compound, symmetry, theory, result
ordered W0.5Mo0.5Te2, Pmn21, DFT (r2SCAN), net moment 0.00 μB per atom
HfSeTa, P4/mmm, r²SCAN+rVV10, energy of formation -0.85 eV per atom